Computed values

Calculations on substitutional antimony on the silicon site (SbSi) in GeO₈Si₂Zn₂ (space group C2/m, #12) (10% Sb) with RS-DDH yield a calculated E_LUMO − E_HOMO of 2.605 eV, a net spin magnetic moment per cell of 1 Bohr magnetons and a maximum local spin moment of 0.223 Bohr magnetons.
Calculations on Sn substituting for Sb (site 2 of 4) in Bi2Sb4Te9 (space group P3m1) (1 in 12) with vdW-DF-C09 yield a calculated E_LUMO − E_HOMO of 0.000 eV.
With LDA, we obtain for C₅GeSi₆ (space group C222, #21) a calculated E_LUMO − E_HOMO of 0.164 eV and a calculated widest band gap in the vicinity of the Fermi level of 0.245 eV.
With HSE06+D3(BJ), we obtain for a neutral hafnium interstitial (Hfᵢ) in ordered HfS₁.₂Se₀.₄Te₀.₄ (space group Cm, #8) (30-atom cell) a calculated E_LUMO − E_HOMO of 0.000 eV.
With PBEsol, we obtain for a neutral Al vacancy (site 3 of 3) in Ga3Al3P4Sb2 (space group Cm) (36-atom cell) a calculated E_LUMO − E_HOMO of 0.000 eV.
With LDA, we obtain for a freestanding sheet of ordered Hf₀.₅Ti₀.₅S₀.₅Se₁.₅ a calculated E_LUMO − E_HOMO of 0.000 eV.
With HSE06, we obtain for a neutral tin-site vacancy (VSn) in Rb₂S₄SnTh (space group P2/m, #10) (32-atom cell) a calculated E_LUMO − E_HOMO of 1.312 eV.
With TM, we obtain for AgAs₂CuSr₂ (space group P6̄m2, #187) a calculated E_LUMO − E_HOMO of 0.000 eV.
With optB88-vdW, we obtain for Ag substituting for Cu in CuInTe2 (space group I-42d) (1 in 8) a calculated E_LUMO − E_HOMO of 0.093 eV.
Calculations on substitutional antimony on the tellurium site (SbTe) in CuGaHg₂Te₄ (space group I4̄2m, #121) (1 in 16) with mBEEF yield a calculated E_LUMO − E_HOMO of 0.000 eV.
With optB86b-vdW, we obtain for substitutional germanium on the arsenic site (GeAs) (site 3 of 5) in Al₂As₅B₂In (space group R3m, #160) (1 in 15) a calculated E_LUMO − E_HOMO of 0.000 eV.
Calculations on substitutional phosphorus on the sulfur site (PS) (next to 1 Ba and 5 Sr) in ordered Ba₀.₂₅Sr₀.₇₅S (space group Cmmm, #65) (1 in 16) with PBE0-1/3 yield a calculated E_LUMO − E_HOMO of 2.630 eV, a net spin magnetic moment per cell of 1 Bohr magnetons and a maximum local spin moment of 0.682 Bohr magnetons.
With r2SCAN+SOC, we obtain for CdSTe₂Zn₂ (space group C222, #21) a calculated E_LUMO − E_HOMO of 0.174 eV.
Calculations on AgBaBi (space group P6₃/mmc, #194) with LDA (VWN) yield a calculated E_LUMO − E_HOMO of 0.000 eV.
With HSE06, we obtain for AsBiGa₂ (space group I4̄2d, #122) a calculated E_LUMO − E_HOMO of 0.075 eV.
Calculations on Br substituting for Te (site 2 of 6) in Hg7SeTe6 (space group Cm) (1 in 18) with LDA yield a calculated E_LUMO − E_HOMO of 0.000 eV.